First-principles data

With rVV10+SOC, we obtain for SrAsH (P21/m, monoclinic) ((010) in-plane biaxial strain of +1.6%, no out-of-plane cell relaxation) a calculated band gap of 0.45 eV.

With SCAN, we obtain for SrGe2S3 (P-3m1) a volume of 22.4 Å³/atom.